## Cd$_4$ZnTe$_5$ in Cm, monoclinic, (010)-oriented surface, thickness t = 6.8 Å
rev-vdW-DF2 results
calculated min. direct gap: 1.479 eV
expt.: Cd0.8Zn0.2Te (alloy, F-43m): optical gap = 1.57 eV (300 K, transmission cut-on energy, optical transmission)

## Rb$_2$H$_2$Te in C2/c, monoclinic
LDA results
calculated min. direct gap: 2.847 eV

## MgZn$_2$P$_2$ in P$\bar{3}$m1, trigonal, (11$\bar{2}$0)-oriented surface, thickness t = 7.8 Å
HISS results
calculated min. direct gap: 1.936 eV

## Sr$_3$BeN$_2$O in P4/mmm, tetragonal, (110)-oriented surface, thickness t = 13.2 Å
BEEF-vdW results
calculated min. direct gap: 0.854 eV

## Gd2S3-type yttrium oxide, (001)-oriented surface, thickness t = 19.2 Å
HSEsol results
calculated min. direct gap: 3.782 eV
expt.: bulk Y2O3 (Ia-3): band gap = 5.6 eV (approximate value)

## LaAgInGa in F$\bar{4}$3m, cubic, (110)-oriented surface, thickness t = 5.0 Å
MS-B86bl results
remark: doubtful: the gap is so narrow that the bands may be crossed or inverted
calculated min. direct gap: 0.055 eV

## ThNiPb in F$\bar{4}$3m, cubic, (110)-oriented surface, thickness t = 13.9 Å
r²SCAN results
calculated min. direct gap: 0.235 eV

## WN$_2$ (tungsten dinitride) in P6$_4$22, hexagonal, (10$\bar{1}$1)-oriented surface, thickness t = 11.9 Å
PBEsol results
remark: doubtful: the gap is so narrow that the bands may be crossed or inverted
calculated min. direct gap: 0.030 eV

## Mg$_2$Cd$_3$STe$_4$ in Cm, monoclinic, (010)-oriented surface, thickness t = 4.5 Å
HISS+SOC results
calculated min. direct gap: 3.369 eV

## YSc$_4$AlN$_6$ in C2/m, monoclinic
HSE06 results
remark: doubtful: the cell's symmetry or starting geometry may have kept it from a lower structure
calculated min. direct gap: 1.284 eV

## SnGeSeTe in R3m, rhombohedral, (11$\bar{2}$0)-oriented surface, thickness t = 8.4 Å
PBEsol results
calculated min. direct gap: 0.657 eV

## RbGeO$_6$I in P312, trigonal, (11$\bar{2}$0)-oriented surface, thickness t = 7.6 Å
PBEsol results
calculated min. direct gap: 0.908 eV

## SrPtWO$_6$ in P312, trigonal, (11$\bar{2}$0)-oriented surface, thickness t = 5.2 Å
HSE06 results
remark: doubtful: a missing or small moment may come from starting with too little spin, or none
calculated min. direct gap: 1.556 eV

## Pb2CdSnTe4 in R3m, (11-20) surface, 8.9 Å film
HSE06 results
calculated min. direct gap: 1.248 eV

## MgSnSi$_2$O$_6$ in R3, rhombohedral, isolated sheet, number of layers: 2
HSE06+D3 results
calculated min. direct gap: 3.742 eV

## InAlPSb in R3m, rhombohedral, (11$\bar{2}$0)-oriented surface, thickness t = 4.2 Å
r²SCAN results
calculated min. direct gap: 1.993 eV

## CdAt$_2$ in R$\bar{3}$m, rhombohedral, isolated sheet, number of layers: 3
HSE06+D3 results
calculated min. direct gap: 2.448 eV
hole eff. mass (directional harmonic avg.): 0.585 m₀

## Zn$_2$SiF$_8$ in C2/m, monoclinic, (100)-oriented surface, thickness t = 8.7 Å
HSE06 results
calculated min. direct gap: 6.401 eV

## ScGaN$_2$ in Cm, monoclinic, (010)-oriented surface, thickness t = 8.4 Å
HISS results
calculated min. direct gap: 3.216 eV

## SrYAgSe$_3$ in P2$_1$/m, monoclinic, (010)-oriented surface, thickness t = 8.2 Å
PBEsol results
calculated min. direct gap: 1.733 eV

## Ag2SeO4 in Fddd, (001) surface, 12.5 Å film
PBEsol results
calculated min. direct gap: 0.540 eV

## LiCdInSe$_3$ in Cm, monoclinic, (010)-oriented surface, thickness t = 6.3 Å
r²SCAN results
calculated min. direct gap: 2.023 eV

## Sr$_5$S$_4$Se in C2/m, monoclinic, (100)-oriented surface, thickness t = 6.1 Å
PBEsol results
calculated min. direct gap: 0.630 eV

## MgInBi in F$\bar{4}$3m, cubic
HSE06 results
remark: doubtful: the gap is so narrow that the bands may be crossed or inverted
calculated min. direct gap: 0.020 eV